Task: estimate the rev-vdW-DF2 result for adsorbed SiH3SiH2 on Me-amd-precovered (1.9 nm⁻²) Ni/Si-terminated NiSi(111) (1.54 nm² cell, Me-amd: N,N'-dimethylacetamidinate) (remark: this method missed its lab check on clean surfaces; the layer rearranges into a higher form than its reference, and a lower one may exist; the search may have missed a lower arrangement of the layer; the clean surface's cell may differ in width).
Answer: change in adsorption energy relative to the clean surface (positive = weaker binding) 0.06 eV